| crystal | space group | theory | result |
|---|---|---|---|
| Sr-Zn-Sn compound Sr2ZnSn3 | #8 | r²SCAN | Zn–Sn nearest-neighbor distance 2.62 angstrom; minimum Sn–Sn interatomic distance 2.88 angstrom; Sr–Sn nearest-neighbor distance 3.32 angstrom |
| Ti-Fe-Pt compound TiFePt14 | #123 | r²SCAN | density of states at the Fermi level with spin-orbit coupling 1.04 per eV per atom; E_coh (SOC) 5.39 eV atom⁻¹ |
| SrNiF6 | R-3m | r²SCAN+U | modulus of elasticity in shear 29.6 GPa; Young's modulus E 77.3 GPa; Poisson's ratio 0.31; crystallographic density Dx 4.48 g/cc; hydrostatic bulk modulus 65.8 GPa; universal elastic anisotropy index 0.59 |
| potassium lead chloride (K2Pb3Cl8) | #12 | r²SCAN shifted to the HSE06 gap + SOC | refractive index at 589 nm nearly parallel to a* 1.88; refractive index at 589 nm at 9° to the c axis 1.90; refractive index for 589 nm light polarised parallel to the b-axis 1.91 |